At the r²SCAN level, Ag₂Se (P-3m1) shows a lowest optical phonon at the zone centre (negative if imaginary) of 61.54 cm⁻¹.
According to LDA, ordered ZrRhAs₀.₅P₀.₅ (P-4m2) has a mean electronic relative permittivity of 16.66 and a long-wavelength refractive index (mean over directions) of 4.082.
At the r²SCAN level, Ir₂ZnGa (P4/mmm) (cell parameters taken from Ir₂ZnAl) shows a resistivity from phonons at 300 K (in the basal plane) of 2.818 μΩ cm, a resistivity from phonons at 300 K (along c) of 3.007 μΩ cm, an electron-phonon coupling constant λ of 0.120 and an electrons' mean free path at 300 K of 39.62 nm.
At the WC level, wurtsalt ZnZrN₂ (P = 2.5 GPa) shows a volume of 12 Å³/atom.
At the r²SCAN level, ordered Sr₂MgSb₁.₅As₀.₅ (Cm) shows a static dielectric constant of 14.
According to AM05, fluorite-type CoSi₂ ((001)-plane biaxial strain: +2%) has a resistivity times mean free path, ρλ (in the basal plane) of 9.021 10⁻¹⁶ Ω m², a resistivity times mean free path, ρλ (along c) of 9.979 10⁻¹⁶ Ω m², an energy relative to the unstrained cell of 7.387 meV/atom and a mean in-plane stress, positive in tension of 4.801 GPa.
At the LDA level, LaAlCN2O2 (P3m1) shows a mean electronic relative permittivity of 4.666, a long-wavelength refractive index (mean over directions) of 2.160 and a birefringence (extraordinary less ordinary index) of 0.443.
According to PBEsol, ZnPbP₂ (P-4m2) (remark: without LO-TO splitting) has a highest zone-center phonon of 313 cm-1.